Compound, Symmetry, Case, Method, Remark, Prelogarithmic energy factor [eV/Å], Mean dislocation formation volume per unit length for the In and N cores [Å³/Å]
indium(III) nitride, "P6_3mc, No. 186", "Frank–Shockley partial, (0001) stacking fault bounded by 1/6⟨2-203⟩ partials running along ⟨11-20⟩, minimum-energy core found, arrayed dipoles with a core-to-core spacing of 15 Å", DFT-r2SCAN, not checked against measurements, 0.524, 0.6